First-principles data

Calculations on ordered Ba0.5Sr1.5Zn (P4mm) with HISS yield a calculated bandgap of 0.00 eV.
With r²SCAN+D3(BJ), we obtain for YFI2 (P63/mmc) ((11-20) biaxial strain, ε = -1.5%) an energy difference ΔE with respect to the unstrained lattice of 2.264 meV/atom and a ⟨σ∥⟩ (tension positive) of -0.897 GPa.
With PBEsol, we obtain for Al2In2NP2As (Pm) a ΔHf of -0.37 eV atom⁻¹.
Calculations on Zn2AgPt (Fm-3m) with N12 yield an elastic stiffness c44 of 76.15 GPa and a VRH Poisson's ratio of 0.407.
Calculations on RuLa (Pm-3m) with r²SCAN+SOC yield a ΔHf of -0.05 eV atom⁻¹.
Calculations on ZnCu2Hf (P4/mmm) with HSE06 (remark: without LO-TO splitting) yield a highest-frequency Γ mode without LO–TO splitting of 173 cm-1.
With PET-MAD-S 1.6 (machine-learned potential), we obtain for Al2SSe2 (Cc) ((010) biaxial strain, ε = +1%) an energy difference ΔE with respect to the unstrained lattice of 1.097 meV/atom and a ⟨σ∥⟩ (tension positive) of 0.721 GPa.
Calculations on In2CaCl4 (C2/m) with r²SCAN+rVV10 yield a ρ of 3.264 g/cm^3, an average distance from each atom to its closest neighbor of 2.781 Å, a b lattice parameter of 4.006 Å, a c lattice constant of 8.749 Å, a conventional unit cell angle β of 112.9 ° and an avg. NN distance at the Ca site (6 neighbors) of 2.715 Å.